DFT results

ZrAuIn in P-42m was studied in PET-OMAD-S (machine-learned potential), where its E_f equals -0.28 eV per atom.

Within PBEsol, O11Sr4Ti4 in Amm2 is found to have a V/N of 12.5 Å³/atom.

O8Pt4Zn in R-3m was studied in CHGNet 0.3.0 (machine-learned potential), where its V/N equals 13.0 Å³/atom.

AlGa2HfZn3 in P1 was studied in r²SCAN+SOC, where its N(E) within ~0.4 eV of EF equals 0.262 states/eV per atom.

Within r²SCAN, BaNbO8Sb2 in P-3m1 is found to have a mass density of 4.604 g/cm^3, a mean distance to the closest neighbouring atom of 1.985 Å, a cell parameter a of 5.899 Å, a c-axis length of 7.203 Å and a Sb-site bond length averaged over the 4 nearest neighbours of 1.914 Å.

Within PBEsol, Al8AsGa2P4Sb5 in C2 is found to have a V/N of 24.8 Å³/atom.

Within PET-MAD-S 1.6 (machine-learned potential), CsPbBr3 (cesium lead bromide) in P4/mbm (ε_biax = +2.4% in the (001) plane, all other strains zero) is found to have an elastic strain energy of 6.141 meV per atom and an average in-plane stress (σxx + σyy)/2 (tensile > 0) of 0.916 GPa.

Within PBEsol0, RuO4 in C2/c (+1.5% uniaxial strain along [100]) is found to have a calculated direct band gap of 4.301 eV and a 50th-percentile optical transition energy of 7.162 eV.

CaPdSi2Ge in I4mm was studied in optB88-vdW, where its N(E) within ~0.2 eV of EF equals 0.327 states/eV per atom.

CuFeBi in P4/nmm (+1.6% uniaxial strain along [001], other dimensions held) was studied in PBEsol+SOC, where its magnetic moment equals 0.81 μB per atom.

SnGe2SiO8 in P-4 was studied in PBEsol, where its energy at which optical absorption first reaches 10 per micrometre equals 4.001 eV, its reflectance (589 nm) equals 7.749 %, its n at 589 nm equals 1.772, its extinction coefficient at 589 nm equals 0.000, its n at 193 nm equals 1.797 and its extinction coefficient at 193 nm equals 0.416.

Within r²SCAN, CsF6Ir in R-3m (uniaxial strain ε = +1.5% along [0001]) (remark: doubtful: the average over energy may be far from the value at the Fermi level itself, and can even change the other way) is found to have a N(E) within ~0.2 eV of EF of 0.982 states/eV per atom.